Simulation summary

| Compound | Case | Theory | Isotropic hyperfine parameter A_iso of ¹⁴N [MHz] | Axial part b of the ¹⁴N hyperfine interaction (A∥ = a_iso + 2b) [MHz] | ¹⁴N nuclear quadrupole coupling constant [MHz] | Voronoi spin population of the atom [electrons] |
|---|---|---|---|---|---|---|
| β-Si3N4 | nearest-neighbor Si_N–V_N pair, charge -3, spin 1/2, on the N site with 3 Si at a mean 1.74 Å and the N site with 3 Si at a mean 1.74 Å, about C1 symmetry, nucleus: N with 3 Si at 1.71 to 1.86 Å, 1.86 Å from the atom with the most spin | PBEsol on HSE06 geometries | 48.8 | 2.26 | -2.04 | 0.069 |